Simulation summary

Compound	Space group	System	Functional	Result
Nb2S5	#139	-	SevenNet-l3i5 (machine-learned potential)	bulk modulus 53 GPa
gallium borate	#167	at the lattice parameters of AlBO3	PBEsol	lowest optical-branch frequency at the BZ center (negative for an imaginary mode) 222.3 1/cm; orientationally averaged electronic relative permittivity ε_r,∞ 3.620; directionally averaged long-wavelength refractive index 1.903; signed birefringence (n_ε − n_ω) -0.095
In2Al2As2SbP	Pm	-	PBE	volume per atom 27.2 Å³ per atom
Ti3Pt3Ge2Si	P3m1	-	PBEsol	calculated minimum direct band gap 1.353 eV